Computed values

compound	space group	case	method	remark	result
amorphous In-Ga-Zn-O (In:Ga:Zn = 1:1:4)	-	O atom (bonded to 1 In and 3 Zn; 3.77 Å from the defect) at an O vacancy (charge +2; the missing O was bonded to 2 In and 2 Zn; nearest metals Zn at 2.2 Å, Zn at 2.2 Å, Ga at 2.7 Å, In at 2.8 Å and In at 2.9 Å)	HSE06 on r2SCAN geometries	such values missed their lab check; a learned potential made the glass	nuclear quadrupole coupling constant C_Q of ¹⁷O 2.91 MHz
titanium diboride	P6/mmm	Cr solute, rich limits set by the pure elements or spontaneous vacancies, ignoring other compounds	optB86b-vdW on r2SCAN geometries	not checked against measurements; may not be converged with the cell's size; this route is in doubt	equilibrium E$_a$ for interstitial diffusion from the ground-state site, Ti-rich 7.10 eV; equilibrium E$_a$ for interstitial diffusion from the ground-state site, B-rich 10.39 eV
Rh(111)-supported Bi5 cluster	-	unreacted with the surface	r2SCAN+rVV10	this method missed its lab check; a larger cell may hold a lower, longer shape; the program warned about an electronic state; the slab's magnetism may be an artefact	energy difference between heaped or upright and flat-lying structures (former minus latter) 3.15 eV
quartz (silica)	P3$_2$21	defect pair of C at the Si position and a Si vacancy, charge -3, spin 1/2, about C1 symmetry, nucleus: C with 3 O at 1.20 to 1.35 Å, part of the defect, 8.78 Å from the atom with the most spin	r2SCAN on HSE06 geometries	HSE06, which gave the structure, may spread the hole too far; in a test radical the isotropic part was over 25% off the all-electron value	¹³C Fermi contact term a 0.00 MHz; b(¹³C) (where A∥ = a + 2b) 0.06 MHz
amorphous In-Ga-Zn-O (In:Ga:Zn = 3:2:1)	-	O atom (bonded to 2 In, 1 Ga and 1 Zn; to 3 In and 1 Zn without the defect; 3.40 Å from the defect) at an O vacancy holding two H (charge +2; as one H on metal and a hydroxyl; the missing O was bonded to 3 In and 1 Ga; nearest metals In at 2.1 Å, In at 2.2 Å, Ga at 2.4 Å, In at 2.4 Å and Ga at 3.7 Å)	r²SCAN	such values missed their lab check; a learned potential made the glass	nuclear quadrupole coupling constant C_Q of ¹⁷O 1.79 MHz; asymmetry parameter η of the electric field gradient tensor 0.54
2H-MoTe2 (P63/mmc) with Se on 6.25% of the Te sites (1.6×10²¹ cm⁻³)	-	bulk layered crystal, periodic array of neutral dopants, at the undoped r2SCAN+rVV10 lattice, no spin-orbit coupling	r2SCAN on r2SCAN+rVV10 geometries	not checked against measurements	doped-to-undoped conduction band velocity ratio at the filling level for one electron per dopant, corrected for supercell band folding 0.99; unfolded CB spectral weight at E$_F$ assuming 1 e⁻ per dopant 88 %; selenium admixture in the conduction band at the level reached if each dopant gave one electron 0.8 %; percentage contribution of the replaced atom to the undoped conduction band, at the level it would fill to if each dopant gave one electron 1.0 %
amorphous gallium zinc oxide (1:2 Ga:Zn) with one O replaced by F	-	mean over 6 sites with 1 Ga + 2 Zn around the defect's anion, Fermi level at the conduction band minimum, against ½F2 and ½O2	HSE06	a learned potential made the glass; not checked against measurements	formation energy at charge +1 -0.43 eV
amorphous In-Ga-Zn-O (In:Ga:Zn = 10:1:1)	-	In atom (bonded to 4 O; to 5 O without the defect; 2.14 Å from the defect) at an O vacancy with one H 2.7 Å away (charge -1; as H on metal; the missing O was bonded to 3 In; the metals nearest to the vacant site are Ga at 1.6 Å, In at 2.1 Å, In at 2.1 Å, In at 2.2 Å and In at 3.9 Å)	HSE06 on r2SCAN geometries	such values missed their lab check, which had only other elements; a learned potential made the glass; it may ionize in a larger cell; metals trap two of the electrons, and in HSE06 such forms are almost never as stable as charge +1	¹¹⁵In NQCC (C_Q) 220 MHz
adsorbate-free Ge(100) with buckled Ge-Ge dimers in a p(2×2) arrangement	-	N atom (bonded to H, N and C) of intact adsorbed benzotriazole, coverage 0.78 per nm²	r2SCAN+rVV10	-	bond length d(N-H) 1.03 Å; N-N bond distance 1.32 Å; bond length d(N-C) 1.36 Å; height above the topmost non-hydrogen atom of the adsorbate-free surface 2.0 Å
C_i near the SiO$_2$/4H-SiC(1-100) interface	-	1.0 Å into the amorphous SiO2 from interface 2, bonded to 1 C + 3 Si at charge +2, bonded to 1 C + 2 Si at charge -2	HSE06	one site in one model; includes a wider rearrangement of the stack; the defect moves or rebonds away from this site; not converged with the cell's size; its depth differs with its charge; this method missed its lab check; includes rebonding	offset ΔQ of the potential energy minima in the configuration coordinate diagram, +2/0 14.9 amu^½ Å
4H-silicon carbide	-	Nb at the Si position, 4H polytype, quasi-cubic (k) Si site, charge -1, 2 unpaired electrons, no free-carrier scattering, 1e20 defects/cm³	r2SCAN + T-matrix and Boltzmann transport	this method missed its lab check on dopants that give free carriers; the defect's scattering is probably a little low; leaves out scattering by the defect's spin or reorientation; rough, as its electronic state depends on the k-points	defect contribution to the mean phonon scattering rate at 2 THz 1.0 ns⁻¹; defect contribution to the mean phonon scattering rate at 3 THz 21 ns⁻¹; defect contribution to the mean phonon scattering rate at 4 THz 220 ns⁻¹; defect contribution to the mean phonon scattering rate at 6 THz 120 ns⁻¹; defect contribution to the mean phonon scattering rate at 8 THz 87 ns⁻¹; defect contribution to the mean phonon scattering rate at 12 THz 89 ns⁻¹
amorphous indium gallium zinc oxide (In:Ga:Zn = 2:3:1 in atomic ratio) with interstitial oxygen	-	at a site where it rests at charge 0 as a peroxide ion, with O bonded to Ga at 2.09 Å, In at 2.26 Å, In at 2.42 Å, and O bonded to In at 2.18 Å, In at 2.28 Å, Fermi level at the conduction band minimum, against ½O2	HSE06	a learned potential made the glass; not checked against measurements, and a related check on crystals missed; one site in one model	formation energy at charge 0 0.93 eV
amorphous In-Ga-Zn oxide (In:Ga:Zn = 2:1:2)	-	In atom (with a share of the trapped electrons; neighbours O at 2.19, 2.22, 2.40 and 2.44 Å; nearest metal Zn at 2.94 Å; 1.94 Å from the defect) at an O vacancy with one H 2.2 Å away (charge -1; as H on metal; the missing O was bonded to 1 In and 3 Zn; the metals nearest to the vacant site are Zn at 1.5 Å, In at 1.9 Å, Zn at 2.4 Å, Zn at 2.5 Å and Zn at 3.7 Å)	LAK on r2SCAN geometries	such values missed their lab check, which had only other elements; a learned potential made the glass; metals trap two of the electrons, and in HSE06 such forms are almost never as stable as charge +1	¹¹⁵In NQCC (C_Q) -262 MHz; asymmetry parameter η of the electric field gradient tensor 0.59
amorphous In-Ga-Zn oxide (In:Ga:Zn = 1:2:1)	-	Ga atom (neighbours O at 1.85, 1.96, 1.97 and 2.19 Å; H at 1.60 Å; nearest metal Ga at 3.04 Å; 1.6 Å from the defect) at interstitial H (charge -1; as H on metal; nearest metals Ga at 1.6 Å, Zn at 2.1 Å, In at 2.8 Å, Zn at 3.0 Å and Zn at 3.2 Å)	LAK ΔSCF on r2SCAN geometries	not checked against measurements; a learned potential made the glass; usually not the lowest form at this charge; without the cell's charged background, about 0.2 eV higher per unit of positive charge	Ga 2p core-level binding energy shift relative to the Ga average in the defect-free film -0.29 eV
O monovacancy near the interface of Al$_2$O$_3$-capped, As-terminated In$_{0.5}$Ga$_{0.5}$As(001)	-	1.3 Å into the amorphous Al2O3 from interface 2, the lower As-terminated (001) face of In0.5Ga0.5As against Al2O3, at a site bonded to 3 Al	HSE06	one site in one model; shallow levels aren't counted; includes a wider rearrangement of the stack; a lower structure may be missing	equilibrium trap charge state with the Fermi level at E$_v$ of In$_{0.5}$Ga$_{0.5}$As 2 e; charge state with the lowest formation energy for E$_F$ at the CBM of In$_{0.5}$Ga$_{0.5}$As 0.00 e
cuprite (cuprous oxide)	-	defect pair of Zn at the Cu position and a H interstitial, charge 0, atom: Zn with 1 H at 1.62 Å and 2 O at 1.91 to 1.95 Å, part of the defect	r²SCAN	-	net Bader charge on Zn in the ground state 0.99 e
bare β-Si3N4(0001)	-	surface Si atom (bonded to 3 N and H; 0.3 Å below the adsorbate-free surface's top heavy atom) beside intact adsorbed GeH4, coverage 0.67 per nm²	r2SCAN+rVV10	the surface is metastable, as it has a lower form; at best metastable, as a reacted form is lower	Si-N bond length (min) 1.61 Å; largest bond length d(Si–N) 1.78 Å; bond length d(Si-H) 1.64 Å
rhombohedral LaAlO3	R-3c	N on O's site, charge +3, C1 symmetry, local vibrational mode: the 3rd highest of 3 found about its light atoms	RPBE at r2SCAN's lattice	its lab check passed, but had no case like this; may lie within the host's longitudinal optical band	harmonic wavenumber 758 cm-1
amorphous In-Ga-Zn-O (In:Ga:Zn = 1:3:2)	-	Zn atom (bonded to 5 O; 3.34 Å from the defect) at an O vacancy holding one H (charge +1; as H on metal; the missing O was bonded to 2 Ga and 1 Zn; nearest metals Ga at 1.8 Å, Ga at 1.9 Å, Zn at 2.2 Å, Ga at 2.9 Å and Zn at 3.4 Å)	LAK on r2SCAN geometries	such values missed their lab check; a learned potential made the glass	zinc-67 quadrupolar coupling C_Q -15.9 MHz
ruthenium	P6$_3$/mmc	freestanding 1.17-nm-thick (10-10)-oriented thin film, 10 atomic layers, both faces Ru-terminated and cut 0.78 Å above the next layer, with 8.7 Cl atoms/nm² adsorbed in an ordered layer on the top face	r²SCAN	not checked against measurements; magnetic here, unlike the bulk, perhaps spuriously; the adsorbed atoms are so close that they probably repel and overlap	surface binding energy per adsorbed Cl atom with respect to ½ Cl$_2$ (negative if favourable, not ZPE-corrected) -1.72 eV
solid Fe(C16H22Si2) (C16H22Si2 has SMILES C=C([Si](C)(C)[c-]1cccc1)[Si](C)(C)[c-]1cccc1)	-	molecular crystal, space group P21/c, 4 formula units per primitive cell	PBE0-D4//rev-vdW-DF2	the same calculation in rev-vdW-DF2 missed its lab check on differences between like compounds	static sublimation energy without vibrational contributions 101.8 kJ mol⁻¹; ΔH$_{subl}$ at 298 K (est., static energy less 2RT) 96.8 kJ mol⁻¹; van der Waals (D4) contribution to the static-lattice sublimation energy 118.9 kJ mol⁻¹
amorphous In-Ga mixed oxide with a molar In-to-Ga ratio of 1:2	-	13 O atoms (those within 4 Å of the defect) at interstitial H (charge -1; as H on metal; nearest metals In at 1.8 Å, In at 2.0 Å, Ga at 2.7 Å, Ga at 2.9 Å and Ga at 3.0 Å)	r²SCAN	not checked against measurements; a learned potential made the glass; usually not the lowest form at this charge; without the cell's charged background, about 0.2 eV higher per unit of positive charge	mean O 1s ΔBE (initial state, same atoms, defective minus defect-free) -0.23 eV
hydroxylated m-HfO$_2$(-111) with 2.3 terminal and 2.3 bridging OH groups per nm²	-	band of the Mo-Cl stretch of Cl bonded to Mo (mixed with the Hf-O stretch of O bonded to Hf and Mo; one mode per cell) at the reacting site before the step O-MoO2Cl* + H2O → O-MoO2(OH)* + HCl (earlier: MoO2Cl2 binds at O-H and loses Cl as HCl), 1.3 nm² cell	GGA-PBEsol	such values missed their lab check in r2SCAN+rVV10	harmonic wavenumber 403 cm-1
ordered Mg$_{0.25}$Zn$_{0.75}$Se	P-43m	Si interstitial, an ordered alloy	HSE06	a lower state may be missing; the guest may have taken a host atom's site; this method missed its lab check	most positive thermodynamically stable charge state 4 e
the product complex of the gas-phase ligand exchange MoO2Br2 + Ga(CH3)3 → MoO2(CH3)Br + Ga(CH3)2Br	-	singlet	PBE0-D3(BJ)//ωB97X-D3(BJ)	not checked against measurements	ΔH(298 K) relative to separated reactants -96.2 kJ mol⁻¹
isolated slab with 6 metal-atom layers built from bulk ferroelectric Pca21 ZrO$_2$ in the (001) orientation	-	polar axis c, 1×2 cell, with 2 × (OH⁻ added on the positive face and H⁺ added on the negative face), doped with 1 Be for Zr and 1 O vacancy per 53 Å² cell, dopants in the outermost cation layer at the polarization's negative face	PBEsol on r2SCAN+rVV10 geometries	not checked against measurements	dopant solution energy per Be atom, wurtzite BeO consumed and monoclinic ZrO$_2$ released 0.128 eV per Be
(10-10) surface of GaN with one NH$_2$ group bonded to each outermost gallium and one hydrogen atom to each outermost nitrogen	-	band of the bend of NH bonded to three Ga (the lower in wavenumber of 2 such; one mode per cell) at the reacting site before the step N-H* + HfCl4 → N-HfCl3* + HCl, 1.0 nm² cell	r2SCAN+rVV10	-	harmonic wavenumber 992 cm-1; harmonic wavenumber with deuterium substituted for hydrogen 756 cm-1
W on Mo's site in free-standing monolayer MoS2 (2H) under 2% biaxial tension	-	-	dielectric-dependent range-separated hybrid r2SCAN	-	thermodynamically stable charge state with the Fermi level at mid-gap 0.00 e; sole thermodynamically stable charge 0.00 e
amorphous In-Ga-Zn-O (In:Ga:Zn = 1:4:1)	-	O atom (bonded to 2 Ga and 1 Zn; to 1 In, 2 Ga and 1 Zn without the defect; 1.93 Å from the defect) at an O vacancy (charge +2; the missing O was bonded to 1 In and 3 Ga; nearest metals Ga at 2.1 Å, Ga at 2.2 Å, Ga at 2.3 Å, In at 2.5 Å and Ga at 3.1 Å)	HSE06 on r2SCAN geometries	such values missed their lab check; a learned potential made the glass; includes a lasting rearrangement of the glass	nuclear quadrupole coupling constant C_Q of ¹⁷O 5.44 MHz
the aqueous conversion of [CuI2(H2O)3] (square pyramidal, doublet) to [CuI2(H2O)4] (octahedral, doublet)	-	balanced by liquid water	r2SCAN-D4/SMD//B3LYP-D4 with no outer waters	not checked against measurements	standard Gibbs energy change (ΔG°, 25 °C) 10.3 kJ mol⁻¹
amorphous In-Ga-Zn-O (In:Ga:Zn = 4:1:1)	-	O atom (bonded to 1 In, 1 Ga and 1 Zn; 3.79 Å from the defect) at interstitial H (charge -1; as a hydroxyl; nearest metals Ga at 2.4 Å, In at 2.7 Å, In at 2.7 Å, In at 2.9 Å and In at 3.1 Å)	r²SCAN	such values missed their lab check; a learned potential made the glass; metals trap two of the electrons, and in HSE06 such forms are almost never as stable as charge +1; includes a lasting rearrangement of the glass	nuclear quadrupole coupling constant C_Q of ¹⁷O 5.11 MHz; asymmetry parameter η of the electric field gradient tensor 0.21
monoclinic zirconia	P2$_1$/c	defect pair of N at the O position and Y at the Zr position, charge +1, spin 1/2, on the O site with 3 Zr at a mean 2.09 Å, about C1 symmetry, nucleus: Zr with 7 O at 2.04 to 2.30 Å, 3.14 Å from the atom with the most spin	HSE06	the isotropic part lacks core polarization	⁹¹Zr anisotropic hyperfine coupling constant b (A∥ = a + 2b) -2.85 MHz